r2SCAN+rVV10 predicts that La3Cu4P4O2 [I4/mmm] has a ΔE_f of -1.6 eV per atom.
DFT (PBEsol) predicts that Sn2NaKO3 [Cm] has a ΔE_f of -1.4 eV per atom.
r2SCAN+rVV10 gives vanadium pentoxide (V2O5) [C2/m] a ΔE_f of -2.5 eV per atom. In experiments on V2O5 (Pmmn), the formation enthalpy is -1556 kJ/mol (298 K).
r2SCAN meta-GGA gives Ba2AgO4H [Cm] a ΔE_f of -1.7 eV per atom.
r2SCAN meta-GGA predicts that Hf2SnN MAX phase [P63/mmc] has a ΔE_f of -1.1 eV per atom.
r2SCAN meta-GGA predicts that Al2Mg3O6 [C2/m] has a ΔE_f of -3.0 eV per atom.
r2SCAN+rVV10 gives TaTiO4I [Pmm2] a ΔE_f of -2.7 eV per atom.
r2SCAN meta-GGA predicts that AlAu2Th2 [P4/mbm] has a ΔE_f of -0.6 eV per atom.